First-principles data

Q: What does r2SCAN meta-GGA give for wurtz-stannite Cu2HgSiSe4?
A: The electron-phonon coupling λ with 0.05 holes per atom in r2SCAN is 0.158, the logarithmic mean energy of the phonons that couple with 0.05 holes per atom in r2SCAN is 10.6 meV, the superconducting temperature by anisotropic theory with 0.05 holes per atom in r2SCAN is 0.0 K and the superconducting temperature with 0.05 holes per atom in r2SCAN is 0.0 K.

Task: estimate the r2SCAN meta-GGA result for K2SiAs2 (Ibam).
Answer: electron-phonon coupling λ with 0.05 holes per atom in r2SCAN 0.101, logarithmic mean energy of the phonons that couple with 0.05 holes per atom in r2SCAN 14.9 meV, superconducting temperature by anisotropic theory with 0.05 holes per atom in r2SCAN 0.0 K and superconducting temperature with 0.05 holes per atom in r2SCAN 0.0 K

Task: estimate the r2SCAN meta-GGA result for alpha-SnS.
Answer: electron-phonon coupling λ with 0.05 holes per atom in r2SCAN 0.50, logarithmic mean energy of the phonons that couple with 0.05 holes per atom in r2SCAN 11.7 meV, superconducting temperature by anisotropic theory with 0.05 holes per atom in r2SCAN 1.6 K and superconducting temperature with 0.05 holes per atom in r2SCAN 1.4 K

Q: What does r2SCAN meta-GGA give for CuHg2BS4 (I-4)?
A: The electron-phonon coupling λ with 0.05 holes per atom in r2SCAN is 0.433, the logarithmic mean energy of the phonons that couple with 0.05 holes per atom in r2SCAN is 13.5 meV, the superconducting temperature by anisotropic theory with 0.05 holes per atom in r2SCAN is 0.8 K and the superconducting temperature with 0.05 holes per atom in r2SCAN is 0.7 K.

Task: estimate the r2SCAN meta-GGA result for GaGeTe (R-3m).
Answer: electron-phonon coupling λ with 0.05 holes per atom in r2SCAN 0.278, logarithmic mean energy of the phonons that couple with 0.05 holes per atom in r2SCAN 12.2 meV, superconducting temperature by anisotropic theory with 0.05 holes per atom in r2SCAN 0.0 K and superconducting temperature with 0.05 holes per atom in r2SCAN 0.0 K

Q: What does r2SCAN meta-GGA give for Ag2CdSnTe3S (Cm)?
A: The electron-phonon coupling λ with 0.05 holes per atom in r2SCAN is 0.203, the logarithmic mean energy of the phonons that couple with 0.05 holes per atom in r2SCAN is 6.1 meV, the superconducting temperature by anisotropic theory with 0.05 holes per atom in r2SCAN is 0.0 K and the superconducting temperature with 0.05 holes per atom in r2SCAN is 0.0 K.

Q: What does r2SCAN meta-GGA give for AlSb (F-43m)?
A: The electron-phonon coupling λ with 0.05 holes per atom in r2SCAN is 0.254, the logarithmic mean energy of the phonons that couple with 0.05 holes per atom in r2SCAN is 16.5 meV, the superconducting temperature by anisotropic theory with 0.05 holes per atom in r2SCAN is 0.0 K and the superconducting temperature with 0.05 holes per atom in r2SCAN is 0.0 K.

Task: estimate the r2SCAN meta-GGA result for Pb3CdSe4 (R-3m).
Answer: electron-phonon coupling λ with 0.05 holes per atom in r2SCAN 0.597, logarithmic mean energy of the phonons that couple with 0.05 holes per atom in r2SCAN 9.5 meV, superconducting temperature by anisotropic theory with 0.05 holes per atom in r2SCAN 2.6 K and superconducting temperature with 0.05 holes per atom in r2SCAN 2.3 K